Calculations on the gas-phase reaction In(iBu)3 → In(iBu)2 + iBu with ωB97M-V//PBE0-D3(BJ) (remark: not checked against measurements) yield a bond dissociation enthalpy at 298 K of 256.2 kJ/mol, a Gibbs energy of reaction at 298 K and 1 bar of 195 kJ/mol, a Gibbs energy of reaction at 500 K and 1 bar of 151 kJ/mol and a Gibbs energy of reaction at 700 K and 1 bar of 106 kJ/mol.
Calculations on a titanium interstitial in β-silicon nitride in P6_3/m, hexagonal (total magnetic moment 2 μB for q = 0 and 1 μB for q = -1, metastable configuration at q = 0) with HSE (remark: one charge is never the lowest (negative U)) yield a transition level above valence band (0/-1) of 3.67 eV and a transition level below conduction band (0/-1) of 2.10 eV.
Calculations on CH3NCH2(ads) → CH3NCH(ads) + H(ads) on TiN(100) with mixed N/Ti termination with harmonic transition-state theory on optB88-vdW//rev-vdW-DF2 (remark: the same calculation in rev-vdW-DF2 missed its lab check on barriers) yield a log10 of the forward rate constant in s⁻¹ (200 °C) of 0.4, a log10 of the forward rate constant in s⁻¹ (300 °C) of 2.4, a log10 of the forward rate constant in s⁻¹ (400 °C) of 3.8, a log10 of the backward rate constant in s⁻¹ (300 °C, per site at unit coverages) of 6.8 and a log10 of the reaction probability per collision from the gas (300 °C) of -5.0.
Calculations on the reaction BH3(g) → BH2* + H* (dissociative adsorption) at the two atoms of one dimer (bare Ge and bare Ge) on clean (2×1)-reconstructed Si0.75Ge0.25(001) under −1.0% epitaxial strain, matched to Si (2.36 nm² supercell) with RPBE//r²SCAN+rVV10 (remark: not checked against measurements; one random arrangement of the alloy) yield an adsorption energy before reaction (negative if bound) of -0.93 eV and a reaction energy (from the separated reactants to the product) of -0.84 eV.